At the r²SCAN+rVV10 level, one NO molecule in standard-density a-SiO$_2$ network prepared by the bond-switch technique (most stable site in a single supercell, center 2.8 Å from the nearest unperturbed host atom, shortest guest–host distance d(N–O) = 2.82 Å, static) (remark: the glass is a bond-switching model; the search can miss sites where the gas takes an electron or reacts) shows a Bader charge of the molecule of -0.01 e, a share of the free molecule's spin that stays on it of 0.99, a bond length in the molecule of 1.165 Å, a largest displacement of an atom of the glass of 0.06 Å and a strain energy of the glass of 0.01 eV. At the r²SCAN+rVV10 level, one CO molecule in GeSe$_2$ in non-crystalline form (saddle point at a single cell's diffusion bottleneck, whose center is 2.15 Å from the closest atom of the guest-free glass, closest contact d(C–Se) = 3.03 Å) (remark: a learned potential made the glass) shows a Bader charge of the molecule of -0.08 e, a bond length in the molecule of 1.140 Å, a largest displacement of an atom of the glass of 1.10 Å and a strain energy of the glass of 0.39 eV. At the r²SCAN+rVV10 level, one H2O molecule in GeO$_2$ in non-crystalline form (most stable site in a single supercell, center 2.35 Å from the nearest unperturbed host atom, shortest guest–host distance d(H–O) = 1.74 Å, static) (remark: a learned potential made the glass) shows a Bader charge of the molecule of 0.06 e, a longest bond length in the molecule of 0.989 Å, a largest displacement of an atom of the glass of 0.39 Å and a strain energy of the glass of 0.81 eV. At the r²SCAN+rVV10 level, one H2 molecule in Na$_2$Si$_2$O$_5$ in non-crystalline form (at one cell's bottleneck, in a ring of 2 Na, 5 Si and 7 O atoms, centred 1.1 Å from the nearest atom of the undisturbed glass, closest contact H to O 2.15 Å, at the transition state) (remark: a learned potential made the glass; bonds of the glass change; one of the path's saddles is unconfirmed, so the barrier may be too low) shows a Bader charge of the molecule of -0.02 e, a bond length in the molecule of 0.743 Å, a largest displacement of an atom of the glass of 2.00 Å, a strain energy of the glass of 0.20 eV and a strain energy that stays once the gas is removed of 0.10 eV.